| compound | symmetry | case | functional | remark | result |
|---|---|---|---|---|---|
| Pd3In | Pm-3m | Bi substituting for Pd, 1 out of 24 | HSE06 | - | substitutional energy -0.68 eV |
| Hf2Ti2N3 | C2/m | (001) surface, 10.1 Å film | PBEsol | - | density of electronic states g(E) within roughly 0.2 eV on either side of the Fermi level 0.615 states/eV per atom |
| wurtz-stannite Cu2FeSiS4 | - | Ga substituting for Si, 1 out of 4 | PBEsol | doubtful: the moment doesn't fit the electron count, so bands are partly filled on this k-mesh | net spin magnetic moment per cell 16.78 μB; max. atomic spin moment m_s 3.092 μB |
| Fe2PdPt5 | I4/mmm | - | LDA | not the ground state | density of electronic states g(E) within roughly 0.4 eV on either side of the Fermi level 1.130 states/eV per atom; near-E_F spin polarization -40.24 %; Voigt–Reuss–Hill shear modulus 101.9 GPa; E_VRH 271.2 GPa; max. atomic spin moment m_s 3.114 μB; MCA energy (positive for easy-axis anisotropy) 0.453 meV/atom |
| ordered Ba0.5Sr0.5NiO3 | P-6m2 | - | LDA+U | - | hole effective mass (harmonic mean over directions) 5.385 m_0; highest zone-center phonon frequency of the computed cell 685.8 cm-1 |
| NbW2S3Se3 | P3m1 | Sb substituting for Nb, 1 out of 4 | MS-B86bl | doubtful: it includes the strain energy of another functional's geometry | substitutional energy 4.36 eV |
| L12 Ni3Sn | Pm-3m | Lu substituting for Sn, 1 in 8 | optB88-vdW | doubtful: it includes the strain energy of another functional's geometry | substitutional energy -1.42 eV |
| MgSn4Te5(11-20) slab | R-3m | 8.8 Å slab | HSE06 | - | IP 5.08 eV |